{"formula": "dissociation of adsorbed Mo(CO) into adsorbed Mo and adsorbed CO on the Si-terminated (112) surface of tetragonal MoSi2", "xc": "harmonic transition-state theory on rev-vdW-DF2", "remark": "this method missed its lab check on barriers", "log10 of the rate constant of the forward reaction in s⁻¹ at 200 °C": -0.3, "log10 of the rate constant of the forward reaction in s⁻¹ at 300 °C": 1.9, "log10 of the rate constant of the forward reaction in s⁻¹ at 400 °C": 3.4, "log10 kb (s⁻¹ per site, unit coverages) at 300 °C": 13.0}
{"formula": "dissociation of adsorbed CH3CH(OH)CH2NCH2 into adsorbed CH3CH(O)CH2NCH2 and an adsorbed H atom on Ni-terminated δ-Ni2Si(100) (axes b < a < c)", "xc": "harmonic transition-state theory on optB88-vdW//rev-vdW-DF2", "remark": "the same calculation in rev-vdW-DF2 missed its lab check on barriers", "log10 of the rate constant of the forward reaction in s⁻¹ at 200 °C": 4.0, "log10 of the rate constant of the forward reaction in s⁻¹ at 300 °C": 5.3, "log10 of the rate constant of the forward reaction in s⁻¹ at 400 °C": 6.3, "log10 kb (s⁻¹ per site, unit coverages) at 300 °C": 0.5, "log10 of the reaction probability per gas-surface collision at 300 °C": 0.0}